Simulation summary

Within rev-vdW-DF2//r²SCAN+rVV10, the reaction MoCl5 → MoCl4* + Cl* at a full inhibitor layer of ethanol (bound by EtOH + OH* → C2H5O* + H2O; 5.4 per nm²) on a-Al2O3 with an OH site density of 7.2 sites/nm² (1.11 nm² surface unit cell) (remark: not checked against measurements; one patch of a glass that a learned potential made; the slab has a lower form; the top may be a constrained point on the way into the layer) is found to have a ΔE‡ relative to the separated reactants of 0.46 eV and a TS energy on the inhibited surface relative to that on the uninhibited surface, each at its best site of 1.88 eV. The reaction HfCl4 → HfCl3* + Cl* at a full inhibitor layer of acetic acid (bound by AcOH → C2H3O2* + ½ H2; 7.4 per nm²) on clean W(110) (1.48 nm² surface unit cell) was studied in optB88-vdW//r²SCAN+rVV10 (remark: not checked against measurements; from a constrained structure, not a true saddle; the inhibitors move aside, over an unknown barrier; the top may be a constrained point on the way into the layer), where its ΔE‡ relative to the separated reactants equals 0.80 eV, its activation barrier relative to the adsorbed state equals 1.80 eV and its TS energy on the inhibited surface relative to that on the uninhibited surface, each at its best site equals 3.25 eV. The reaction Ru(dmbd)(CO)3 → Ru(dmbd)(CO)2* + CO (Ru(dmbd)(CO)3 = tricarbonyl(2,3-dimethylbutadiene)ruthenium) at a full inhibitor layer of acetic acid (bound by AcOH + OH* → C2H3O2* + H2O; 0.7 per nm²) on methylated amorphous SiO2 (a model of SiOCH), with 2.8 Si-CH3 and 1.4 OH per nm² (1.45 nm² cell) was studied in HSE06-D3(BJ)//r²SCAN+rVV10 (remark: not checked against measurements; an unconfirmed saddle; one patch of a glass that a learned potential made; the slab may have a lower form), where its ΔE‡ relative to the separated reactants equals 1.04 eV, its activation barrier relative to the adsorbed state equals 1.72 eV and its TS energy on the inhibited surface relative to that on the uninhibited surface, each at its best site equals 0.09 eV. The reaction MoOCl4 → MoOCl3* + Cl* at a full inhibitor layer of butylphosphonic acid (bound by BuPO3H2 → PC4H10O3* + ½ H2; 5.6 per nm²), less one molecule per cell, on bare TiN(100) slab (1.78 nm² surface unit cell) was studied in optB88-vdW//r²SCAN+rVV10 (remark: not checked against measurements; from a constrained structure, not a true saddle; its electronic state is in doubt), where its ΔE‡ relative to the separated reactants equals -1.10 eV and its TS energy on the inhibited surface relative to that on the uninhibited surface, each at its best site equals 3.66 eV.